Computed values

We ran r²SCAN on an O vacancy with added NH near the interface of amorphous Al2O3 on ZnO(11-20) (depth in a-Al₂O₃ = 0.5 Å, relative to interface 1) (remark: one site in one model; the glass itself may hold the carrier; its depth differs with its charge; the same calculation in HSE06 missed its lab check) and found that its Et − Ev (+2/0), ZnO is 0.27 eV.
When N_{O}–N_{O} in IGZO (P2/m, #10) (Ga and Zn ordered in rows, charge +1, spin 1/2, on the O site with 2 Ga and 2 Zn at a mean 1.99 Å and the O site with 2 Ga and 2 Zn at a mean 1.99 Å, about C2h symmetry, nucleus: In with 6 O at 2.17 to 2.22 Å, 5.34 Å from the atom with the most spin, mean of 4 alike) is calculated with DD-PBE0 on HSE06 geometries (remark: the isotropic part lacks core polarization), the ¹¹⁵In isotropic hyperfine constant is 1.31 MHz and the b(¹¹⁵In) (A∥ = a + 2b) is 0.19 MHz.
We ran r²SCAN ΔSCF on HSE06 geometries on a Si atom (bonded to 3 O at 1.66 to 1.70 Å and 1 Si at 2.39 Å; 1.5 Å from the defect's centre; 1.9 Å into the amorphous SiO2 from the interface) at an O vacancy (charge 0; 3.1 Å into the amorphous SiO2 from the interface) in a stack of SiO₂ on a 4H-SiC(11-20) substrate (remark: atoms' shifts narrowly missed their lab check; one small model of the interface; the frozen core made Si's shifts 12% too large in test molecules; includes this model's interface dipole) and found that its Si 2p XPS chemical shift from the mean binding energy in the defect-free 4H-SiC interior is 1.40 eV.
When an Ge atom dissolved interstitially in amorphous Ru₄₆W₂₈N₂₆ (optimized from starting points in the largest free-volume pockets, avg. over sites) is calculated with r²SCAN (remark: a learned potential made the glass), the Bader partial charge of germanium at the transition state of the lowest-activation-energy hop is 0.30 e, the volume assigned to germanium by Bader partitioning at the transition state of the lowest-activation-energy hop is 14.5 Å³, the μ(Ge) at the saddle point, lowest-barrier hop is 0 Bohr magnetons and the closest-atom distance from Ge at the transition state of the lowest-barrier diffusion hop is 2.24 angstrom.
We ran PBEsol ΔSCF on r²SCAN+rVV10 geometries on a Si atom (bonded to 4 H, and to 2 O of the surface) of intact adsorbed SiH4 on hydroxylated (-111) surface of monoclinic ZrO₂ with 4.5 bridging OH groups per nm² (0.75 nm⁻² coverage) (remark: not checked against measurements; a bond of the surface opens) and found that its shift in Si 2p3/2 core ionisation energy relative to silicon attached to 4 H in SiH₄ gas is -1.96 eV.
We ran r²SCAN on Zn migration by the interstitial mechanism in Ta2C (P-3m1) and found that its QTAIM charge of Zn in the ground-state configuration is -1.32 e, its μ(Zn) in the lowest-energy state is 0 Bohr magnetons, its defect-induced volume change upon relaxation, lowest-energy state is 16.9 Å³, its minimum Zn-Ta distance in the ground state is 2.36 angstrom and its minimum Zn-C distance in the ground state is 2.52 angstrom.
When the reaction O-AlMeCl* + H → O-AlCl(CH2)* + H2 (hydrogen abstraction by a radical; following O-H* + AlMe2Cl → O-AlMeCl* + CH4; the grafted Al is bonded to one O and one OH of the surface) on α-cristobalite SiO2(101) with 4.9 single silanols per nm² (1.63 nm² cell) is calculated with rev-vdW-DF2//r²SCAN+rVV10 (remark: not checked against measurements), the ΔE from infinitely separated reactants to infinitely separated products is -0.19 eV, the energy change on going from infinitely separated reactants to surface-bound products, before any desorb is -0.26 eV and the energy of desorption of the volatile reaction product is 0.07 eV.
When Nb on Ge's site in α-GeSe (Pnma) is calculated with HSE, the nearest-neighbor Nb-Se distance (charge state -1) is 2.61 angstrom and the displacement of Nb from the lattice site in charge state -1 is 0.84 angstrom.
When one Mn atom filling a monovacancy 1.8 Å beneath the Cu(100) surface is calculated with BEEF-vdW on rescaled rev-vdW-DF2 geometries (remark: the same calculation in rev-vdW-DF2 missed its lab check on pure metals), the energy of substituting a free manganese atom for copper, with the removed atom going to solid copper is -3.03 eV and the segregation energy E_seg with respect to the same type of site at a depth of 5.4 Å (negative if this site is favoured) is -0.03 eV.
We ran r²SCAN with HSE06 band edges on an Agᵢ center in α-gallium(III) oxide (R-3c, #167) (remark: a lower state may be missing; a charge may not be stable; the carriers may be the host's own; the guest may have taken a host atom's site) and found that its upper limit of the stable charge-state range is 5 e.
We ran G0W0@ωB97X-D3(BJ)//ωB97X-D3(BJ) on gaseous ZnH2 (name: zinc dihydride) and found that its ionisation energy of occupied level 1, counted from the highest, degenerate levels grouped is 10.8 eV.
When RuH₂(PF₃)₂* → RuH(PF₃)₂* + H* on Al/Ru-terminated RuAl(110) is calculated with optB88-vdW//rev-vdW-DF2 (remark: this method puts whole depositions too far uphill; a bond is so stretched that an adsorbate may be little more than its pieces; a ligand is bound by another atom than usual), the reaction energy at infinite separation of the adsorbed species is 0.01 eV.